At the r2SCAN+rVV10 level, bis(ethylcyclopentadienyl)ruthenium adsorbed on a full inhibitor layer of (diethylamino)trimethylsilane (bound by SiMe3(NEt2) + H* → SiC3H9* + C4H11N; 2.8 per nm²) on amorphous SiO<sub>2</sub> with 4.1 OH/nm² (surface cell area 1.45 nm²) (remark: not checked against measurements; one patch of a glass that a learned potential made; the slab has a lower form) shows an adsorption energy for molecular (undissociated) adsorption, negative if favourable of -0.61 eV.